At the r²SCAN+rVV10 level, a shorted capacitor of tetragonal (P4mm) KNbO3 (001) between Au(001) electrodes (16 cation planes thick, ending in NbO2 below and KO above, fcc Au strained to fit the film, abrupt single-domain model, polarized toward the top interface) (remark: not checked against measurements; a band edge is near the Fermi level in r2SCAN+rVV10, so carriers may spill into the film) shows a normal component of the zero-field polarisation for the structure at the film's mid-thickness of 44.7 μC/cm2.
According to rev-vdW-DF2, the decomposition of HfNF* to HfN* and F* on the Hf/N-terminated (100) surface of HfN (remark: this method missed its lab check) has an intrinsic activation energy of the surface step, from the adsorbed reactant of 1.11 eV.
At the HSE06 on r²SCAN geometries level, a Ga atom (bonded to 4 O at 1.83 to 1.86 Å) in indium gallium oxide (amorphous, 1 In per 2 Ga) (defect-free quenched configuration #3) (remark: such values missed their lab check; a learned potential made the glass) shows a ⁷¹Ga quadrupolar coupling constant C_Q of 5.2 MHz.
According to DD-PBE0 on HSE06 geometries, a vanadium dopant on a Ti site in antiferrodistortive TiSrO3 (charge 0, spin 1/2, about C1 symmetry, nucleus: O with 1 V at 1.75 Å, 1 Ti at 2.19 Å and 2 Sr at 2.70 to 2.73 Å, 1.75 Å from the atom with the most spin) (remark: some of the distortion may be the host's own) has a ¹⁷O isotropic hyperfine coupling constant of 5.86 MHz, an anisotropic part b of the ¹⁷O hyperfine interaction (A∥ = a_iso + 2b) of -1.92 MHz, a ¹⁷O quadrupole coupling constant of -0.57 MHz and a Voronoi spin population of the atom of -0.045 electrons.